DFT results

| compound | space group | system | theory | remark | result |
|---|---|---|---|---|---|
| monoclinic hafnium oxide | P2₁/c | In–H complex (In_Hf–Hᵢ), charge -1, spin 1/2, about C1 symmetry, nucleus: Hf with 7 O at 2.05 to 2.23 Å, 3.35 Å from the atom with the most spin | HSE06 hybrid DFT | this charge is never the stable one | net spin on the atom (in its Voronoi cell) 0.031 electrons; net s spin on the atom (in its PAW sphere) 0.001 electrons; net d spin on the atom (in its PAW sphere) 0.030 electrons |
| a-SiO₂ surface at a coverage of 4.1 OH/nm² | - | band of the rock of CH3 bonded to Si (mixed with the antisymmetric Si-C stretch of CH3 bonded to Si; the 3rd highest in wavenumber of 3 such; one mode per cell) at the reacting site after the step O-H* + SiMe3(NEt2) → O-SiMe2(NEt2)* + CH4, 1.5 nm² per periodic cell | rev-vdW-DF2 | such values missed their lab check in r2SCAN+rVV10; one small patch, and a learned potential made the glass; the product may have lower forms | harmonic wavenumber 671 cm-1 |